Computed values

r²SCAN + T-matrix and Boltzmann transport gives Ca on C's site in 4H-SiC [P63mc] (4H polytype, hexagonal (h) C site, charge +2, Ca relaxed off the site, no free-carrier scattering, 1e20 defects/cm³, averaged over directions) (remark: this method missed its lab check on dopants that give free carriers; the defect's scattering is probably a little low; may not be converged in the phonon mesh; rough, as its electronic state depends on the k-points) a lattice thermal conductivity κ$_{L}$ at 300 K including only the force-constant perturbation of the defect of 156 W/m-K.
PBEsol predicts that the band of the rock of CH3 bonded to Si (mixed with the torsion of OH bonded to Si; the 2nd highest in wavenumber of 3 such; one mode per cell) at the reacting site after the step O-H* + SiMe3(OMe) → O-SiMe2(OMe)* + CH4 on a-SiO$_{2}$ surface at a coverage of 4.1 OH/nm² (cell covering 1.5 square nanometres) (remark: such values missed their lab check in r2SCAN+rVV10; one small patch, and a learned potential made the glass; the product may have lower forms) has a harmonic vibrational wavenumber ν̃ of 723 cm^-1.
DD-RSH-CAM predicts that the point defect Cd$_\text{Al}$ in Al$_{3}$YN$_{4}$ [Cm] (ordered-alloy cell, site 2a, N coordination number 4, mean interatomic distance to these N atoms 1.96 Å) (remark: a lower state may be missing; a further charge may be stable; this method missed its lab check) has a most positive stable charge of 1 e and a lower limit of the stable charge states of -1 e.
HSE06 predicts that N$_\text{O}$-Va$_\text{O}$ in cubic yttria [Ia$\bar{3}$] (charge 0, spin 1/2, about C1 symmetry, nucleus: Y with 4 O at 2.19 to 2.38 Å and 1 N at 2.20 Å, 3.71 Å from the atom with the most spin) has a spin density integrated over the atom's Voronoi cell of 0.116 electrons, a s contribution to the site's PAW-sphere spin magnetisation of 0.003 electrons, a p-orbital spin population in the atom's PAW sphere of 0.022 electrons, an integrated d spin density inside the atomic PAW sphere of 0.027 electrons and a f-electron spin density integrated over the atomic PAW sphere of 0.003 electrons.
ωB97M-V/SMD//B3LYP-D4 predicts that the oxidation of the Si-Si bond in the silicon cluster model SiH(SiH$_{3}$)(OH)-SiH$_{3}$ by aqueous H$_{2}$O$_{2}$/HF (microsolvated by 3 additional waters, 1 M etchant with its components preassociated, oxidation in a single step) (remark: this method missed its lab check) has a ΔG‡ component at 25 °C from the electronic energy in vacuum of 22.8 kJ mol⁻¹, a continuum solvation contribution to the Gibbs energy of activation at 25 °C of 20.3 kJ mol⁻¹, a zero-point vibrational energy (ZPVE) contribution to the Gibbs energy of activation at 25 °C of 1.4 kJ mol⁻¹, a thermal enthalpy contribution to the Gibbs free energy of activation at 25 °C of -0.7 kJ mol⁻¹ and a −TΔS‡ at 25 °C of 54.3 kJ mol⁻¹.
r2SCAN gives C$_\text{Si}$-Ti$_\text{Si}$ in β-silicon nitride (charge -2, atom: C with 3 N at 1.41 to 1.53 Å and 1 Ti at 2.19 Å, part of the defect) (remark: the ground state's spin is unsure) a ground-state Bader charge of C of 0.78 e.
PBEsol gives polar Pca2₁ HfO$_{2}$ with cation-site fractions of 3.12% Sr and 6.25% Nb (stress-free cell, one SQS of composition Hf$_{29}$Nb$_{2}$SrO$_{64}$, uniform +P to -P reversal, polar ↔ spacer layers) (remark: not checked against measurements; another path to the same state is lower) a polarisation switching barrier of 75.9 meV per formula unit.
r2SCAN predicts that a Ga atom (bonded to 4 O; 3.26 Å from the defect) at interstitial H (charge +1; as a hydroxyl; nearest metals Ga at 2.5 Å, Zn at 2.6 Å, Ga at 3.2 Å, Zn at 3.3 Å and Ga at 3.3 Å) in amorphous GaZnO_x (Ga/Zn = 2/1) (remark: not checked against measurements; a learned potential made the glass; includes a lasting rearrangement of the glass; without the cell's charged background, about 0.2 eV higher per unit of positive charge; with the core hole its sign may differ) has an initial-state Ga 1s core-level binding energy shift relative to the Ga average in the defect-free film of 0.33 eV and an initial-state ΔBE(Ga 1s) vs. the same atom without the defect of 0.02 eV.
DLPNO-CCSD(T)/CBS//B3LYP-D4 plus ωB97M-V/SMD solvation gives the aqueous oxidation of the Si-Si bond of SiH2(OH)-SiH3 (a cluster model of silicon) by H2O2 with NH3 (3 further explicit waters, etchant at 1 mol/L, its parts already together, multistep oxidation) (remark: this method missed its lab check) a ΔG of the reactant complex vs. separated reactants (25 °C) of 22.5 kJ mol⁻¹, a free energy of TS1 (Si–O formation with H transfer) relative to the isolated reactants at 25 °C of 44.4 kJ mol⁻¹, a ΔG of the adduct intermediate with respect to the separate reactants at 25 °C of 38.7 kJ mol⁻¹, a Gibbs free energy change from the separate reactants to transition state 2 (Si–O bond formation, Si–Si and O–O bond rupture, H transfer) at 25 °C of 50.6 kJ mol⁻¹ and a G(product complex) − G(separated reactants) at 25 °C of -525.0 kJ mol⁻¹.
PBEsol at r²SCAN's lattice gives Hf$_\text{Zr}$-Si$_\text{Zr}$ in monoclinic zirconium dioxide (charge -1, C1 symmetry, local vibrational mode: the 2nd highest of 2, mainly a stretch of O-Si) (remark: its lab check passed, but had no case like this; may lie within the host's longitudinal optical band) an ω$_{harm}$ of 802 cm^-1.
rev-vdW-DF2 with HSE06 band edges gives the point defect Re$_\text{Al}$ in Al$_{3}$InP$_{4}$ [P$\bar{4}$3m] (ordered structure, atoms exchanged with the bulk elements) (remark: not checked against measurements) a ΔH$_{f}$ (E$_{F}$ = E$_{VBM}$ + E$_{g}$/2) of 3.49 eV and a most stable charge state with the Fermi level at midgap of 0.00 e.
HISS gives near-interface C_O plus H in an a-SiO$_{2}$/a-InGaZnO$_{4}$ stack (a-InGaZnO$_{4}$ side of interface 2, d = 2.2 Å) (remark: one site in one model; includes a wider rearrangement of the stack; an unsure charge correction; the passivant doesn't stay bonded at the defect; not checked against measurements) an E$_{reaction}$ (passivation, H$_{2}$ reservoir) at E$_{F}$ = E$_{midgap}$ of amorphous InGaZnO$_{4}$, negative for exothermic of -1.65 eV.